Simulation summary

According to r2SCANh, Pb24HfTi7O40 [P1] has a net magnetization of 0.00 Bohr magnetons per atom.
According to HSEsol, Cd8Si8CSb15 [C2] has a net magnetization of 0.00 Bohr magnetons per atom.
According to r2SCAN, YCu9Sn2 [P4/mbm] has a net magnetization of 0.00 Bohr magnetons per atom.
According to r2SCAN+rVV10, cubic strontium metatantalate (SrTa$_{2}$O$_{6}$) [Pm-3, No. 200] has a net magnetization of 0.00 Bohr magnetons per atom.
At the r2SCAN+rVV10 level, CuSnPSe [R3m] shows a net magnetization of 0.00 Bohr magnetons per atom.
According to HSE06, tetragonal Li$_{2}$ZnSiTe$_{4}$ [I-42m, No. 121] has a net magnetization of 0.00 Bohr magnetons per atom.
According to HSE06, ZnGaPS [R3m] has a net magnetization of 0.00 Bohr magnetons per atom.
At the r2SCAN level, Li4RhIn [P21/m] shows a net magnetization of 0.00 Bohr magnetons per atom.
At the r2SCAN+rVV10 level, monoclinic B$_{8}$O [Cm, No. 8] shows a net magnetization of 0.00 Bohr magnetons per atom.
At the r2SCAN+rVV10 level, rhombohedral Li$_{2}$Ni$_{3}$Sb$_{2}$ (lithium nickel antimonide) [R3m, No. 160] shows a net magnetization of 0.00 Bohr magnetons per atom.
At the r2SCAN level, monoclinic intermetallic Co$_{2}$Ir [Cm, No. 8] shows a net magnetization of 1.45 Bohr magnetons per atom.
At the r2SCAN level, HfCu2 [P6/mmm] shows a net magnetization of 0.00 Bohr magnetons per atom.